First-principles data

compound & space group & case & method & remark & result \\
\hline
Y$_{3}$AsS$_{2}$ & No. 164 & (11$\bar{2}$0) surface plane, film 9.8 angstroms in thickness & DFT (LDA) & - & density of states within about 0.2 eV of the Fermi energy 0.568 states/eV per atom \\
Mo$_{2}$CSi & No. 187 & (11$\bar{2}$0) surface plane, film 4.4 angstroms in thickness & hybrid DFT (HSE06) & - & density of states within about 0.2 eV of the Fermi energy 0.510 states/eV per atom \\
Ca$_{2}$Ni$_{2}$Ga$_{3}$ & No. 12 & - & DFT-PBEsol & - & density of states within about 0.2 eV of the Fermi energy 0.415 states/eV per atom \\
Sc3Ni2Ga & P4/mmm & (101) surface, 12.0 Å film & optB86b-vdW & - & density of states within about 0.2 eV of the Fermi energy 0.666 states/eV per atom \\
DyH$_{2}$ (dysprosium dihydride) & No. 225 & (110) surface plane, film 3.7 angstroms in thickness & DFT-PBEsol & - & density of states within about 0.2 eV of the Fermi energy 2.688 states/eV per atom; spin polarization near the Fermi level -90.08 %; max. atomic spin moment m$_{s}$ 4.638 Bohr magnetons \\
Hf$_{3}$Ru$_{2}$Ni & No. 123 & (110) surface plane, film 9.0 angstroms in thickness & hybrid DFT (HSE06) & - & density of states within about 0.2 eV of the Fermi energy 0.614 states/eV per atom \\
TaV$_{2}$Mn$_{3}$ & No. 123 & - & hybrid DFT (HSE06) & - & density of states within about 0.2 eV of the Fermi energy 0.175 states/eV per atom \\
Zr$_{2}$Co$_{3}$Si$_{4}$ & No. 64 & (110) surface plane, film 7.2 angstroms in thickness & HSE12 & - & density of states within about 0.2 eV of the Fermi energy 0.306 states/eV per atom \\
V$_{4}$WRu & No. 65 & (100) surface plane, film 8.4 angstroms in thickness & hybrid DFT (HSE06) & - & density of states within about 0.2 eV of the Fermi energy 0.639 states/eV per atom \\
V$_{4}$GaGeC$_{2}$ & No. 187 & (11$\bar{2}$0) surface plane, film 5.9 angstroms in thickness & r2SCAN+D3(BJ) & - & density of states within about 0.2 eV of the Fermi energy 0.724 states/eV per atom \\
Pt$_{4}$CuGa & No. 12 & (100) surface plane, film 22.0 angstroms in thickness & DFT-PBEsol & - & density of states within about 0.2 eV of the Fermi energy 0.628 states/eV per atom \\
Zr$_{2}$PdH$_{2}$ & No. 139 & (100) surface plane, film 7.9 angstroms in thickness & DFT-PBEsol & - & density of states within about 0.2 eV of the Fermi energy 0.832 states/eV per atom \\
BaPdGe2 & R-3m & (11-20) surface, 12.8 Å film & vdW-DF3-opt1 & - & density of states within about 0.2 eV of the Fermi energy 0.461 states/eV per atom \\
TaNb$_{2}$Al$_{9}$ & No. 12 & (100) surface plane, film 8.6 angstroms in thickness & TASK & - & density of states within about 0.2 eV of the Fermi energy 0.626 states/eV per atom \\
Zr$_{3}$Ru$_{2}$Si$_{4}$ & No. 12 & - & hybrid DFT (HSE06) & - & density of states within about 0.2 eV of the Fermi energy 0.341 states/eV per atom \\
YAgCuIn & No. 216 & - & mTASK & - & density of states within about 0.2 eV of the Fermi energy 0.296 states/eV per atom; Fermi-surface average of v$_{F}$ 8.338 10⁵ m/s \\
Hf$_{5}$Fe$_{4}$Al & No. 123 & - & DFT (r2SCAN) & - & density of states within about 0.2 eV of the Fermi energy 0.535 states/eV per atom; max. atomic spin moment m$_{s}$ 1.305 Bohr magnetons \\
Ca$_{2}$LaY & No. 99 & (110) surface plane, film 5.3 angstroms in thickness & MS-PBEl & doubtful & density of states within about 0.2 eV of the Fermi energy 1.498 states/eV per atom \\
Nb$_{5}$V & No. 12 & (100) surface plane, film 4.8 angstroms in thickness & hybrid DFT (HSE06) & - & density of states within about 0.2 eV of the Fermi energy 0.564 states/eV per atom \\
La$_{2}$Pt$_{2}$Au & No. 127 & - & vdW-DF-cx & doubtful & density of states within about 0.2 eV of the Fermi energy 0.515 states/eV per atom \\
Ba$_{2}$PdAu$_{6}$Si & No. 166 & (11$\bar{2}$0) surface plane, film 9.9 angstroms in thickness & hybrid DFT (HSE06) & - & density of states within about 0.2 eV of the Fermi energy 0.238 states/eV per atom \\
Ba$_{2}$Pt$_{2}$In & No. 15 & (010) surface plane, film 6.2 angstroms in thickness & r2SCAN+SOC & - & density of states within about 0.2 eV of the Fermi energy 0.598 states/eV per atom \\
LuZnSn$_{2}$ & - & (100) thin film, about 8 Å thick, with yttrium in place of the outermost lutetium & SG4 & - & density of states within about 0.2 eV of the Fermi energy 0.593 states/eV per atom \\
TaMoN & No. 160 & - & hybrid DFT (HSE06) & - & density of states within about 0.2 eV of the Fermi energy 0.497 states/eV per atom; Fermi-surface average of v$_{F}$ 4.132 10⁵ m/s \\
ScZrZn$_{3}$ & - & (010) thin film, slab thickness of about 13 Å, indexed in the ordered cell, Sc atoms nearest the surface replaced with Lu & DFT (r2SCAN) & - & density of states within about 0.2 eV of the Fermi energy 0.610 states/eV per atom \\
Sr2BiF2 & I4/mmm & (101) surface, 11.6 Å film & hybrid DFT (HSE06) & doubtful & density of states within about 0.2 eV of the Fermi energy 0.109 states/eV per atom \\
Ba$_{2}$CaIn$_{2}$Sb$_{4}$ & No. 12 & - & rev-vdW-DF2 & - & density of states within about 0.2 eV of the Fermi energy 0.201 states/eV per atom \\
SnTe$_{2}$ (tin ditelluride) & No. 164 & (0001) surface plane, film 17.1 angstroms in thickness & hybrid DFT (HSE06) & - & density of states within about 0.2 eV of the Fermi energy 0.461 states/eV per atom \\
Co2PtPd & P4/mmm & (110) surface, 7.5 Å film & DFT (r2SCAN) & - & density of states within about 0.2 eV of the Fermi energy 0.871 states/eV per atom; spin polarization near the Fermi level -63.41 %; max. atomic spin moment m$_{s}$ 2.252 Bohr magnetons \\
Y$_{6}$Al$_{2}$C & No. 225 & (111) surface plane, film 22.1 angstroms in thickness & r2SCAN+SOC & - & density of states within about 0.2 eV of the Fermi energy 0.651 states/eV per atom \\
CsCl-type LaTl & Pm-3m & (110) surface, 5.5 Å film & DFT (r2SCAN) & - & density of states within about 0.2 eV of the Fermi energy 0.969 states/eV per atom \\
MgAgCuIn & No. 216 & (110) surface plane, film 6.9 angstroms in thickness & TM & doubtful & density of states within about 0.2 eV of the Fermi energy 0.346 states/eV per atom \\